First-principles data

orthorhombic ZrTi2O [No. 65], lattice parameters ordered b > a > c
functional: PBEsol + Boltzmann transport with electron-phonon scattering
remark: the same calculation in r2SCAN missed its lab check on Hall coefficients for a constant mean free path
ordinary weak-field Hall coefficient at 295 K (negative if electron-like) (field along a): -2.00 ×10⁻¹⁰ m³/C
ordinary weak-field Hall coefficient at 295 K (negative if electron-like) (field along b): 1.81 ×10⁻¹⁰ m³/C
ordinary weak-field Hall coefficient at 295 K (negative if electron-like) (field along c): -2.45 ×10⁻¹⁰ m³/C
ordinary weak-field Hall coefficient at 295 K (negative if electron-like) (averaged over directions): -0.879 ×10⁻¹⁰ m³/C
phonon-limited Hall mobility at 295 K (from the means over directions): 3.1 cm²/(V s)

SrAu3Al2 [Pnma], r2SCAN structure, axes b < c < a
functional: r2SCAN + Boltzmann transport with a constant relaxation time
remark: this method missed its lab check on Hall coefficients for a constant mean free path; a component's sign depends on the scattering that is assumed
ordinary weak-field Hall coefficient at 295 K (negative if electron-like) (field along a): 1.89 ×10⁻¹⁰ m³/C
ordinary weak-field Hall coefficient at 295 K (negative if electron-like) (field along b): -5.09 ×10⁻¹⁰ m³/C
ordinary weak-field Hall coefficient at 295 K (negative if electron-like) (field along c): -3.29 ×10⁻¹⁰ m³/C
ordinary weak-field Hall coefficient at 295 K (negative if electron-like) (averaged over directions): -2.16 ×10⁻¹⁰ m³/C

Li2AgSn2 [I41/amd], r2SCAN structure
functional: r2SCAN + Boltzmann transport with a constant relaxation time
remark: this method missed its lab check on Hall coefficients for a constant mean free path
ordinary weak-field Hall coefficient at 295 K (negative if electron-like) (field along a): 4.66 ×10⁻¹⁰ m³/C
ordinary weak-field Hall coefficient at 295 K (negative if electron-like) (field along c): 3.17 ×10⁻¹⁰ m³/C
ordinary weak-field Hall coefficient at 295 K (negative if electron-like) (averaged over directions): 4.16 ×10⁻¹⁰ m³/C

Ba3Pt4Al4 [Cmcm], r2SCAN structure, axes b < a < c
functional: r2SCAN + Boltzmann transport with a constant relaxation time
remark: this method missed its lab check on Hall coefficients for a constant mean free path
ordinary weak-field Hall coefficient at 295 K (negative if electron-like) (field along a): -7.89 ×10⁻¹⁰ m³/C
ordinary weak-field Hall coefficient at 295 K (negative if electron-like) (field along b): -10.1 ×10⁻¹⁰ m³/C
ordinary weak-field Hall coefficient at 295 K (negative if electron-like) (field along c): 1.76 ×10⁻¹⁰ m³/C
ordinary weak-field Hall coefficient at 295 K (negative if electron-like) (averaged over directions): -5.41 ×10⁻¹⁰ m³/C

hexagonal BaSn3 [No. 194], crystal structure from r2SCAN
functional: PBEsol + Boltzmann transport with a constant mean free path
remark: the same calculation in r2SCAN missed its lab check; so anisotropic that a polycrystal's value can lie far from the mean
ordinary weak-field Hall coefficient at 295 K (negative if electron-like) (field along a): -1.27 ×10⁻¹⁰ m³/C
ordinary weak-field Hall coefficient at 295 K (negative if electron-like) (field along c): -10.5 ×10⁻¹⁰ m³/C
ordinary weak-field Hall coefficient at 295 K (negative if electron-like) (averaged over directions): -4.36 ×10⁻¹⁰ m³/C

cubic SrPd3O4 [No. 223], crystal structure from r2SCAN
functional: PBEsol + Boltzmann transport with a constant mean free path
remark: the same calculation in r2SCAN missed its lab check; it has a gap, or nearly one, in some functional, so may be no metal
ordinary weak-field Hall coefficient at 295 K (negative if electron-like): -9.79 ×10⁻¹⁰ m³/C

orthorhombic IrGa2 [No. 63], structure optimized with r2SCAN, axes chosen so that b > c > a
functional: LAK + Boltzmann transport with a constant mean free path
remark: the same calculation in r2SCAN missed its lab check; the mean Hall coefficient's sign depends on the scattering that is assumed; so anisotropic that a polycrystal's value can lie far from the mean
ordinary weak-field Hall coefficient at 295 K (negative if electron-like) (field along a): -4.62 ×10⁻¹⁰ m³/C
ordinary weak-field Hall coefficient at 295 K (negative if electron-like) (field along b): 3.05 ×10⁻¹⁰ m³/C
ordinary weak-field Hall coefficient at 295 K (negative if electron-like) (field along c): 2.79 ×10⁻¹⁰ m³/C
ordinary weak-field Hall coefficient at 295 K (negative if electron-like) (averaged over directions): 0.409 ×10⁻¹⁰ m³/C

Hf5Si3 [P63/mcm], r2SCAN structure
functional: r2SCAN + Boltzmann transport with a constant mean free path
remark: this method missed its lab check; the mean Hall coefficient's sign depends on the scattering that is assumed; the bands' parts of the mean Hall coefficient nearly cancel, so unequal scattering could change even its sign
ordinary weak-field Hall coefficient at 295 K (negative if electron-like) (field along a): -1.67 ×10⁻¹⁰ m³/C
ordinary weak-field Hall coefficient at 295 K (negative if electron-like) (field along c): -1.32 ×10⁻¹⁰ m³/C
ordinary weak-field Hall coefficient at 295 K (negative if electron-like) (averaged over directions): -1.55 ×10⁻¹⁰ m³/C

tetragonal LuB2C2 [No. 127], crystal structure from r2SCAN
functional: HSE06 + Boltzmann transport with a constant relaxation time
remark: the same calculation in r2SCAN missed its lab check on Hall coefficients for a constant mean free path
ordinary weak-field Hall coefficient at 295 K (negative if electron-like) (field along a): -2.29 ×10⁻¹⁰ m³/C
ordinary weak-field Hall coefficient at 295 K (negative if electron-like) (field along c): -2.84 ×10⁻¹⁰ m³/C
ordinary weak-field Hall coefficient at 295 K (negative if electron-like) (averaged over directions): -2.47 ×10⁻¹⁰ m³/C

HfSn2 [P6222], r2SCAN structure
functional: HSE06 + Boltzmann transport with a constant relaxation time
remark: the same calculation in r2SCAN missed its lab check on Hall coefficients for a constant mean free path; the mean Hall coefficient's sign depends on the scattering that is assumed
ordinary weak-field Hall coefficient at 295 K (negative if electron-like) (field along a): -1.66 ×10⁻¹⁰ m³/C
ordinary weak-field Hall coefficient at 295 K (negative if electron-like) (field along c): -0.791 ×10⁻¹⁰ m³/C
ordinary weak-field Hall coefficient at 295 K (negative if electron-like) (averaged over directions): -1.37 ×10⁻¹⁰ m³/C

orthorhombic YNiSi3 [No. 65], structure optimized with r2SCAN, axes chosen so that b > c > a
functional: r2SCAN + Boltzmann transport with a constant relaxation time
remark: this method missed its lab check on Hall coefficients for a constant mean free path; a component's sign depends on the scattering that is assumed; so anisotropic that a polycrystal's value can lie far from the mean
ordinary weak-field Hall coefficient at 295 K (negative if electron-like) (field along a): 1.09 ×10⁻¹⁰ m³/C
ordinary weak-field Hall coefficient at 295 K (negative if electron-like) (field along b): 2.97 ×10⁻¹⁰ m³/C
ordinary weak-field Hall coefficient at 295 K (negative if electron-like) (field along c): 0.030 ×10⁻¹⁰ m³/C
ordinary weak-field Hall coefficient at 295 K (negative if electron-like) (averaged over directions): 1.36 ×10⁻¹⁰ m³/C

tetragonal BaMg2Pb2 [No. 129], crystal structure from r2SCAN
functional: r2SCAN with spin–orbit coupling + Boltzmann transport with a constant mean free path
remark: the same calculation in r2SCAN missed its lab check; the mean Hall coefficient's sign depends on the scattering that is assumed; so anisotropic that a polycrystal's value can lie far from the mean
ordinary weak-field Hall coefficient at 295 K (negative if electron-like) (field along a): 0.133 ×10⁻¹⁰ m³/C
ordinary weak-field Hall coefficient at 295 K (negative if electron-like) (field along c): 2.10 ×10⁻¹⁰ m³/C
ordinary weak-field Hall coefficient at 295 K (negative if electron-like) (averaged over directions): 0.789 ×10⁻¹⁰ m³/C

tetragonal Ir5Sn7 [No. 107], crystal structure from r2SCAN
functional: r2SCAN + Boltzmann transport with a constant mean free path
remark: this method missed its lab check
ordinary weak-field Hall coefficient at 295 K (negative if electron-like) (field along a): 11.3 ×10⁻¹⁰ m³/C
ordinary weak-field Hall coefficient at 295 K (negative if electron-like) (field along c): 9.82 ×10⁻¹⁰ m³/C
ordinary weak-field Hall coefficient at 295 K (negative if electron-like) (averaged over directions): 10.8 ×10⁻¹⁰ m³/C

ScAg4 [I4/m], r2SCAN structure
functional: r2SCAN + Boltzmann transport with a constant relaxation time
remark: this method missed its lab check on Hall coefficients for a constant mean free path; a component's sign depends on the scattering that is assumed
ordinary weak-field Hall coefficient at 295 K (negative if electron-like) (field along a): 1.06 ×10⁻¹⁰ m³/C
ordinary weak-field Hall coefficient at 295 K (negative if electron-like) (field along c): -0.816 ×10⁻¹⁰ m³/C
ordinary weak-field Hall coefficient at 295 K (negative if electron-like) (averaged over directions): 0.435 ×10⁻¹⁰ m³/C

Pb2P3O10 [Cm], r2SCAN structure, axes c < a < b
functional: r2SCAN + Boltzmann transport with a constant relaxation time
remark: this method missed its lab check on Hall coefficients for a constant mean free path; a component's sign depends on the scattering that is assumed; so anisotropic that a polycrystal's value can lie far from the mean
ordinary weak-field Hall coefficient at 295 K (negative if electron-like) (averaged over directions): 3.71 ×10⁻¹⁰ m³/C

AlB2-type magnesium diboride [No. 191], crystal structure from r2SCAN
functional: LAK + Boltzmann transport with a constant relaxation time
remark: the same calculation in r2SCAN missed its lab check on Hall coefficients for a constant mean free path
ordinary weak-field Hall coefficient at 295 K (negative if electron-like) (field along a): -0.655 ×10⁻¹⁰ m³/C
ordinary weak-field Hall coefficient at 295 K (negative if electron-like) (field along c): 2.23 ×10⁻¹⁰ m³/C
ordinary weak-field Hall coefficient at 295 K (negative if electron-like) (averaged over directions): 0.307 ×10⁻¹⁰ m³/C

cubic Hg3Tl [No. 221], crystal structure from r2SCAN
functional: LAK + Boltzmann transport with a constant mean free path
remark: the same calculation in r2SCAN missed its lab check
ordinary weak-field Hall coefficient at 295 K (negative if electron-like): -6.31 ×10⁻¹⁰ m³/C

hexagonal ScPtIn [No. 189], crystal structure from r2SCAN
functional: LAK + Boltzmann transport with a constant relaxation time
remark: the same calculation in r2SCAN missed its lab check on Hall coefficients for a constant mean free path; so anisotropic that a polycrystal's value can lie far from the mean
ordinary weak-field Hall coefficient at 295 K (negative if electron-like) (field along a): 1.43 ×10⁻¹⁰ m³/C
ordinary weak-field Hall coefficient at 295 K (negative if electron-like) (field along c): 15.3 ×10⁻¹⁰ m³/C
ordinary weak-field Hall coefficient at 295 K (negative if electron-like) (averaged over directions): 6.07 ×10⁻¹⁰ m³/C

V3CAs [Cmcm], r2SCAN structure, axes a < c < b
functional: r2SCAN with spin–orbit coupling + Boltzmann transport with a constant relaxation time
remark: the same calculation in r2SCAN missed its lab check on Hall coefficients for a constant mean free path
ordinary weak-field Hall coefficient at 295 K (negative if electron-like) (field along a): -2.52 ×10⁻¹⁰ m³/C
ordinary weak-field Hall coefficient at 295 K (negative if electron-like) (field along b): -0.504 ×10⁻¹⁰ m³/C
ordinary weak-field Hall coefficient at 295 K (negative if electron-like) (field along c): -3.08 ×10⁻¹⁰ m³/C
ordinary weak-field Hall coefficient at 295 K (negative if electron-like) (averaged over directions): -2.04 ×10⁻¹⁰ m³/C

monoclinic Pd3Bi2S2 [No. 12], r2SCAN-relaxed structure, c < b < a
functional: LAK + Boltzmann transport with a constant mean free path
remark: the same calculation in r2SCAN missed its lab check; so anisotropic that a polycrystal's value can lie far from the mean
ordinary weak-field Hall coefficient at 295 K (negative if electron-like) (averaged over directions): 1.74 ×10⁻¹⁰ m³/C

L21 Ni2NbGa, crystal structure from r2SCAN
functional: HSE06 + Boltzmann transport with a constant mean free path
remark: the same calculation in r2SCAN missed its lab check; the lattice has imaginary phonons at 295 K in one or more functionals
ordinary weak-field Hall coefficient at 295 K (negative if electron-like): 3.42 ×10⁻¹⁰ m³/C

AuBe5-type LuCu5, crystal structure from r2SCAN
functional: LAK + Boltzmann transport with a constant mean free path
remark: the same calculation in r2SCAN missed its lab check
ordinary weak-field Hall coefficient at 295 K (negative if electron-like): 0.937 ×10⁻¹⁰ m³/C

tetragonal LaRuGe [No. 129], crystal structure from r2SCAN
functional: HSE06 + Boltzmann transport with a constant mean free path
remark: the same calculation in r2SCAN missed its lab check; a component's sign depends on the scattering that is assumed
ordinary weak-field Hall coefficient at 295 K (negative if electron-like) (field along a): 1.63 ×10⁻¹⁰ m³/C
ordinary weak-field Hall coefficient at 295 K (negative if electron-like) (field along c): 3.60 ×10⁻¹⁰ m³/C
ordinary weak-field Hall coefficient at 295 K (negative if electron-like) (averaged over directions): 2.29 ×10⁻¹⁰ m³/C

MoNi4 [I4/m], r2SCAN structure
functional: LAK + Boltzmann transport with a constant relaxation time
remark: the same calculation in r2SCAN missed its lab check on Hall coefficients for a constant mean free path
ordinary weak-field Hall coefficient at 295 K (negative if electron-like) (field along a): 3.62 ×10⁻¹⁰ m³/C
ordinary weak-field Hall coefficient at 295 K (negative if electron-like) (field along c): 0.966 ×10⁻¹⁰ m³/C
ordinary weak-field Hall coefficient at 295 K (negative if electron-like) (averaged over directions): 2.73 ×10⁻¹⁰ m³/C

tetragonal BaNb7O9 [No. 123], crystal structure from r2SCAN
functional: r2SCAN with spin–orbit coupling + Boltzmann transport with a constant relaxation time
remark: the same calculation in r2SCAN missed its lab check on Hall coefficients for a constant mean free path; so anisotropic that a polycrystal's value can lie far from the mean
ordinary weak-field Hall coefficient at 295 K (negative if electron-like) (field along a): 0.988 ×10⁻¹⁰ m³/C
ordinary weak-field Hall coefficient at 295 K (negative if electron-like) (field along c): -1.88 ×10⁻¹⁰ m³/C
ordinary weak-field Hall coefficient at 295 K (negative if electron-like) (averaged over directions): 0.031 ×10⁻¹⁰ m³/C

hexagonal hafnium diboride, crystal structure from r2SCAN
functional: LAK + Boltzmann transport with a constant mean free path
remark: the same calculation in r2SCAN missed its lab check
ordinary weak-field Hall coefficient at 295 K (negative if electron-like) (field along a): -15.7 ×10⁻¹⁰ m³/C
ordinary weak-field Hall coefficient at 295 K (negative if electron-like) (field along c): -9.27 ×10⁻¹⁰ m³/C
ordinary weak-field Hall coefficient at 295 K (negative if electron-like) (averaged over directions): -13.6 ×10⁻¹⁰ m³/C

filled skutterudite LaOs4P12 [No. 204], crystal structure from r2SCAN
functional: r2SCAN with spin–orbit coupling + Boltzmann transport with a constant relaxation time
remark: the same calculation in r2SCAN missed its lab check on Hall coefficients for a constant mean free path
ordinary weak-field Hall coefficient at 295 K (negative if electron-like): 16.9 ×10⁻¹⁰ m³/C

tetragonal pentaniobium trisilicide (Nb5Si3) [No. 140], crystal structure from r2SCAN
functional: r2SCAN with spin–orbit coupling + Boltzmann transport with a constant relaxation time
remark: the same calculation in r2SCAN missed its lab check on Hall coefficients for a constant mean free path
ordinary weak-field Hall coefficient at 295 K (negative if electron-like) (field along a): -5.35 ×10⁻¹⁰ m³/C
ordinary weak-field Hall coefficient at 295 K (negative if electron-like) (field along c): -8.34 ×10⁻¹⁰ m³/C
ordinary weak-field Hall coefficient at 295 K (negative if electron-like) (averaged over directions): -6.35 ×10⁻¹⁰ m³/C

half-Heusler MgNiSb [No. 216], crystal structure from r2SCAN
functional: HSE06 + Boltzmann transport with a constant mean free path
remark: the same calculation in r2SCAN missed its lab check
ordinary weak-field Hall coefficient at 295 K (negative if electron-like): 2.12 ×10⁻¹⁰ m³/C

hexagonal CaRh6As4 [No. 187], crystal structure from r2SCAN
functional: LAK + Boltzmann transport with a constant relaxation time
remark: the same calculation in r2SCAN missed its lab check on Hall coefficients for a constant mean free path
ordinary weak-field Hall coefficient at 295 K (negative if electron-like) (field along a): -2.10 ×10⁻¹⁰ m³/C
ordinary weak-field Hall coefficient at 295 K (negative if electron-like) (field along c): 1.08 ×10⁻¹⁰ m³/C
ordinary weak-field Hall coefficient at 295 K (negative if electron-like) (averaged over directions): -1.04 ×10⁻¹⁰ m³/C

hexagonal NiPdSi [No. 189], crystal structure from r2SCAN
functional: r2SCAN with spin–orbit coupling + Boltzmann transport with a constant relaxation time
remark: the same calculation in r2SCAN missed its lab check on Hall coefficients for a constant mean free path; the mean Hall coefficient's sign depends on the scattering that is assumed
ordinary weak-field Hall coefficient at 295 K (negative if electron-like) (field along a): 3.36 ×10⁻¹⁰ m³/C
ordinary weak-field Hall coefficient at 295 K (negative if electron-like) (field along c): -10.2 ×10⁻¹⁰ m³/C
ordinary weak-field Hall coefficient at 295 K (negative if electron-like) (averaged over directions): -1.15 ×10⁻¹⁰ m³/C

face-centered cubic thallium metal, crystal structure from r2SCAN
functional: r2SCAN + Boltzmann transport with a constant mean free path
remark: this method missed its lab check; the lattice has imaginary phonons at 295 K in one or more functionals
ordinary weak-field Hall coefficient at 295 K (negative if electron-like): 0.920 ×10⁻¹⁰ m³/C